Simulation summary

| Formula | Case | Theory | Remark | log10 of the uptake rate on oxidised TiN over that on SiO$_2$ at 150 °C | log10 of the uptake rate on oxidised TiN over that on SiO$_2$ at 250 °C | log10 of the uptake rate on oxidised TiN over that on SiO$_2$ at 350 °C |
|---|---|---|---|---|---|---|
| TiN(111) having a complete layer of O at the next N positions with H on one O in three, as against amorphous SiO$_2$ with 4.1 OH/nm² | initial uptake of HfCl4 after the inhibitor trimethoxy(propyl)silane (100 Pa; a full layer wherever it stays), P$_{prec}$ = 10 Pa | transition-state theory on rev-vdW-DF2//r²SCAN+rVV10 (no better than guessing on published processes) | this method missed its lab check on sticking probabilities; first steps on ideal surfaces, not a film's selectivity; one patch of a glass that a learned potential made; the slab has a lower form; this approach missed its lab check on selectivity; uptake on oxidised TiN may be too high | 0.1 | 0.4 | 1.0 |